| compound | case | theory | remark | oxygen-17 quadrupolar coupling C_Q [MHz] | η (EFG) |
|---|---|---|---|---|---|
| amorphous Ga-Zn oxide (Ga:Zn = 1:2) | O atom (bonded to 2 Ga and 2 Zn at 1.88 to 2.11 Å), defect-free, quenched sample 4 | r2SCAN meta-GGA | such values missed their lab check; a learned potential made the glass | -3.27 | 0.54 |